Calculated properties

Task: estimate the r2SCAN result for the nearest metal to an H on metal at an O vacancy holding one H (charge +1) in amorphous InGaZnO_x (In/Ga/Zn molar ratio 2/1/1) (remark: such values missed their lab check; a learned potential made the glass; some sites include a lasting rearrangement of the glass).
Answer: site-averaged magnitude of the ⁶⁷Zn NMR quadrupolar coupling C_Q (7 such Zn sites) 21.2 MHz, unsigned ⁶⁷Zn QCC (C_Q), min. over 7 Zn sites 15.4 MHz, maximum magnitude of the ⁶⁷Zn quadrupolar coupling constant C_Q over 7 sites where that atom is Zn 32.1 MHz, standard deviation (1σ) of the magnitude of the ⁶⁷Zn quadrupolar coupling constant C_Q over 7 Zn sites 5.3 MHz, site-averaged ⁶⁷Zn quadrupolar coupling magnitude abs(C_Q) over 4 sites bonded to 3 O and 1 H 18.1 MHz and site-averaged ⁶⁷Zn quadrupolar coupling magnitude abs(C_Q) over 3 sites bonded to 4 O and 1 H 25.4 MHz

Task: estimate the LAK on r²SCAN geometries result for a metal with a share of the trapped electrons at an O vacancy holding one H (charge -1; with two electrons trapped on metals) in amorphous InGaZnO_x (In/Ga/Zn molar ratio 5/1/6) (remark: such values missed their lab check; a learned potential made the glass; most sites may ionize in a larger cell; most sites are probably less stable than at charge +1).
Answer: site-averaged magnitude of the ⁶⁷Zn NMR quadrupolar coupling C_Q (11 such Zn sites) 18.6 MHz, unsigned ⁶⁷Zn QCC (C_Q), min. over 11 Zn sites 7.7 MHz, maximum magnitude of the ⁶⁷Zn quadrupolar coupling constant C_Q over 11 sites where that atom is Zn 34.3 MHz, standard deviation (1σ) of the magnitude of the ⁶⁷Zn quadrupolar coupling constant C_Q over 11 Zn sites 9.0 MHz, ⁷¹Ga nuclear quadrupole coupling constant C_Q (mean absolute value, 5 sites with Ga in that position) 27.9 MHz and lowest gallium-71 quadrupolar coupling magnitude C_Q across 5 sites where the atom is gallium 12.3 MHz

Task: estimate the r2SCAN result for the nearest metal to an H on metal at an O vacancy holding two H (charge +2) in amorphous In-Zn oxide (In:Zn = 1:5) (remark: such values missed their lab check; a learned potential made the glass; some sites include a lasting rearrangement of the glass).
Answer: site-averaged magnitude of the ⁶⁷Zn NMR quadrupolar coupling C_Q (5 such Zn sites) 13.5 MHz, unsigned ⁶⁷Zn QCC (C_Q), min. over 5 Zn sites 6.3 MHz, maximum magnitude of the ⁶⁷Zn quadrupolar coupling constant C_Q over 5 sites where that atom is Zn 22.6 MHz and standard deviation (1σ) of the magnitude of the ⁶⁷Zn quadrupolar coupling constant C_Q over 5 Zn sites 6.0 MHz

Task: estimate the HSE06 on r²SCAN geometries result for the nearest metal to an H on metal at an O vacancy holding two H (charge 0) in amorphous InGaZnO_x (In/Ga/Zn molar ratio 1/2/1) (remark: such values missed their lab check; a learned potential made the glass; some sites include a lasting rearrangement of the glass).
Answer: site-averaged magnitude of the ⁶⁷Zn NMR quadrupolar coupling C_Q (4 such Zn sites) 23.1 MHz, unsigned ⁶⁷Zn QCC (C_Q), min. over 4 Zn sites 11.0 MHz, maximum magnitude of the ⁶⁷Zn quadrupolar coupling constant C_Q over 4 sites where that atom is Zn 50.0 MHz, standard deviation (1σ) of the magnitude of the ⁶⁷Zn quadrupolar coupling constant C_Q over 4 Zn sites 18.2 MHz, ⁷¹Ga nuclear quadrupole coupling constant C_Q (mean absolute value, 9 sites with Ga in that position) 19.0 MHz and lowest gallium-71 quadrupolar coupling magnitude C_Q across 9 sites where the atom is gallium 9.1 MHz

Task: estimate the r2SCAN result for the nearest metal to an H on metal at an O vacancy holding two H (charge 0) in amorphous oxide of Ga and Zn in the atomic ratio 1:1 (remark: such values missed their lab check; a learned potential made the glass; some sites include a lasting rearrangement of the glass).
Answer: site-averaged magnitude of the ⁶⁷Zn NMR quadrupolar coupling C_Q (7 such Zn sites) 19.5 MHz, unsigned ⁶⁷Zn QCC (C_Q), min. over 7 Zn sites 11.1 MHz, maximum magnitude of the ⁶⁷Zn quadrupolar coupling constant C_Q over 7 sites where that atom is Zn 30.6 MHz, standard deviation (1σ) of the magnitude of the ⁶⁷Zn quadrupolar coupling constant C_Q over 7 Zn sites 6.0 MHz, ⁷¹Ga nuclear quadrupole coupling constant C_Q (mean absolute value, 9 sites with Ga in that position) 20.0 MHz and lowest gallium-71 quadrupolar coupling magnitude C_Q across 9 sites where the atom is gallium 8.8 MHz